Computed values

Al(C₂H₅)₃F* → Al(C₂H₅)₂F* + C₂H₅* on Al/Ru-terminated RuAl(110)
functional: r2SCAN+rVV10//rev-vdW-DF2
remark: the same calculation in rev-vdW-DF2 missed its lab check; a bond is so stretched that an adsorbate may be little more than its pieces; the slab's lower magnetic state isn't used
reaction barrier measured from the adsorbed reactant: 0.03 eV